[r2SCAN+rVV10] substrate-free ZrO2 film with a thickness of 8 cation layers, cut parallel to the (101) plane of the polar Pca21 crystal, polar c axis, F⁻ adsorption on the positive face and F-for-O substitution on the negative face, 2 of each per 37 Å² surface cell (remark: not checked against measurements): normalised mid-film polar displacement δ/δ_bulk along the bulk displacement direction = 199 %, in-plane polar displacement of cations relative to anions at the film centre (magnitude) = 0.394 angstrom, mid-film polar displacement δz (cations relative to anions, z toward the positive face) = 0.421 angstrom
[r2SCAN+rVV10] substrate-free Hf0.5Zr0.5O2 film with a thickness of 8 cation layers, cut parallel to the (110) plane of the polar Pca21 crystal, polarization along c, alternating Hf and Zr planes, 2 O per 37 Å² cell on each surface replaced by 2 F each (remark: not checked against measurements): normalised mid-film polar displacement δ/δ_bulk along the bulk displacement direction = 88 %, in-plane polar displacement of cations relative to anions at the film centre (magnitude) = 0.254 angstrom, magnitude of the out-of-plane cation–anion polar displacement at the film center = 0.000 angstrom
[r2SCAN+rVV10] substrate-free HfO2 film with a thickness of 4 cation layers, cut parallel to the (101) plane of the polar Pca21 crystal, Ps along c, 1 × (OH⁻ on the + face, H⁺ on the − face) adsorbed per cell of area 36 Å² (remark: not checked against measurements): normalised mid-film polar displacement δ/δ_bulk along the bulk displacement direction = 128 %, in-plane polar displacement of cations relative to anions at the film centre (magnitude) = 0.241 angstrom, mid-film polar displacement δz (cations relative to anions, z toward the positive face) = 0.278 angstrom